Simulation summary

## BiSbP2O8 (space group No. 6)
DFT (LDA) results
volume: 13.0 Å³ per atom

## Hg2SSe (space group No. 156)
DFT-PBEsol results
bulk modulus: 56 GPa